First-principles data

O interstitial in 2:1:3 (In:Ga:Zn) amorphous In-Ga-Zn oxide, at a site where it rests at charge 0 as a peroxide ion, with O bonded to Zn at 1.95 Å, Zn at 1.97 Å, Zn at 2.43 Å, and O bonded to Zn at 1.95 Å, In at 2.22 Å by DFT (r2SCAN) (remark: a learned potential made the glass; not checked against measurements, and a related check on crystals missed; a single hole may be bound too weakly; one site in one model; a lower form of another sort isn't counted) => (0/−) CTL below the CBM 0.35 eV, (−/2−) CTL below the CBM 1.03 eV, (0/−) CTL above the VBM 0.77 eV, (−/2−) CTL above the VBM 0.08 eV